DFT results

[HSE06 hybrid DFT] ZrCr2S4 in C2/m, ferromagnetic (100) sheets with alternating magnetization: magnetic moment = 0.0 μ_B/atom